Calculated properties

Calculations on clinohedrite (CaZnSiO<sub>4</sub>·H<sub>2</sub>O) (at 600 kelvin) with r²SCAN yield an ω at 50% κ<sub>ph</sub> accumulation (100 nm grains) of 69 cm^-1 and an ω at 90% κ<sub>ph</sub> accumulation (100 nm grains) of 175 cm^-1. Calculations on BaSr<sub>2</sub>CaSb<sub>2</sub>O in I4mm, no. 107 (at 300 kelvin) with r²SCAN+rVV10 yield an ω at 50% κ<sub>ph</sub> accumulation (100 nm grains) of 53 cm^-1 and an ω at 90% κ<sub>ph</sub> accumulation (100 nm grains) of 150 cm^-1. Calculations on La<sub>2</sub>O<sub>2</sub>Te in I4/mmm, no. 139 (at 600 kelvin) with r²SCAN yield an ω at 50% κ<sub>ph</sub> accumulation (100 nm grains) of 74 cm^-1 and an ω at 90% κ<sub>ph</sub> accumulation (100 nm grains) of 346 cm^-1. Calculations on Ba<sub>2</sub>SrCaS<sub>4</sub> in P2/m, no. 10 (at 600 kelvin) with r²SCAN+rVV10 yield an ω at 50% κ<sub>ph</sub> accumulation (100 nm grains) of 54 cm^-1 and an ω at 90% κ<sub>ph</sub> accumulation (100 nm grains) of 127 cm^-1. Calculations on TbCl2F in C2/c (at 300 K) with r²SCAN yield an ω at 50% κ<sub>ph</sub> accumulation (100 nm grains) of 62 cm^-1 and an ω at 90% κ<sub>ph</sub> accumulation (100 nm grains) of 199 cm^-1. Calculations on GdYV<sub>2</sub>O<sub>8</sub> in I-4m2, no. 119 (at 600 kelvin) with r²SCAN yield an ω at 50% κ<sub>ph</sub> accumulation (100 nm grains) of 75 cm^-1 and an ω at 90% κ<sub>ph</sub> accumulation (100 nm grains) of 315 cm^-1. With r²SCAN+rVV10, we obtain for fibrous red phosphorus (P) (at 600 kelvin) an ω at 50% κ<sub>ph</sub> accumulation (100 nm grains) of 83 cm^-1 and an ω at 90% κ<sub>ph</sub> accumulation (100 nm grains) of 210 cm^-1. With r²SCAN+rVV10, we obtain for CsTmCoS<sub>3</sub> in Cmcm, no. 63 (at 600 kelvin) an ω at 50% κ<sub>ph</sub> accumulation (100 nm grains) of 58 cm^-1 and an ω at 90% κ<sub>ph</sub> accumulation (100 nm grains) of 129 cm^-1.